{"compound": "Hg2BeTe3", "space_group": "No. 9", "method": "r2SCAN", "mean atomic volume [Å³/atom]": 30.4}